First-principles data

compound	space group	case	method	remark	electron affinity [eV]	observed
Hg5Se2Te3	C2	(100) surface, 15.4 Å film	revPBE	-	4.7	-
(110) chalcopyrite zinc tin diphosphide surface	-	6.0 Å film	HSE06@PBE	-	4.9	ZnSnP2 (chalcopyrite, I-42d): electron affinity 4.25 eV
(010) SnSi2N4 surface	P21/m	7.6 Å film	r2SCAN	-	5.5	-
InTe	C2/m	(010) surface, 6.7 Å film	HSE06	doubtful: the step to a band edge, which was taken from another method's bands, may not hold here	4.6	-
WSSe	-	neutral sulfur monovacancy (V_S) in a sheet, 36-atom cell	PBE	doubtful	4.5	-
(110) zinc-blende Si0.5Ge0.5 surface	F-43m	7.9 Å film, hydrogen-capped	HSE06	-	3.1	-
Bi2Te2Se	R-3m	nanosheet, 1 layer	revPBE+D3	-	4.4	-
(010) α-vanadia surface	-	5.8 Å film	PBEsol	-	5.1	V2O5 (Pmmn): electron affinity 6.46 eV
In3AlGa2S3Se3	-	nanosheet	LAK	doubtful	3.7	-
(11-20) alpha-germanium monotelluride surface	R3m	10.4 Å film	PBEsol	-	4.3	GeTe (R3m): electron affinity 4.2 eV (2e+20 carriers per cm³, from Al-Al2O3-GeTe junction, tunnelling)
(010) MgZn2O3 surface	Imm2	19.6 Å film	PBE	-	4.6	-
(001) scheelite-type lead(II) tungstate surface	-	6.0 Å film	PBE0@PBE	-	2.9	-
Bi2Te2S	R3m	sheet, 1 layer	LDA	doubtful	3.7	-
CaHBr	P4/nmm	sheet, 3 layers	r2SCAN+D3(BJ)	-	2.5	-
ordered Sb2Se1.5S1.5	P2/m	nanosheet, 2 layers	PBEsol+D3(BJ)	-	5.1	-
InGaSSe	Cm	nanosheet, 1 layer	r2SCAN+D3(BJ)	-	4.1	-